First-principles data

Formula; Symmetry; Case; Theory; Remark; Lowest optical phonon at the zone centre (negative if imaginary) [cm⁻¹]
Ca₄PBiBr₂; P2/m; -; PBEsol; -; 17.79
CsK2I3; P-3m1; -; vdW-DF2; -; 39.67
Ti4SnGeAs2Te4; I-42m; -; rVV10; -; 66.20
SnPbGe₃Si₃; Pm; (001)-plane biaxial strain: -2%; PBEsol; -; 34.75
CsLaSe2O8; P-3m1; -; r²SCAN; doubtful: two programs disagree under PBEsol; -44.61
IrPt2Al2; P-3m1; at 20 GPa; HSE06; -; 148.6
Tl₂HgSiSe₄; I-42m; (100)-plane biaxial strain: +1.5%; PBEsol; -; 22.36
ZrSn₂S₄Se₂; P3m1; under uniaxial strain of +3% in the [11-20] direction, other dimensions fixed; r2SCAN+D3(BJ); -; 19.75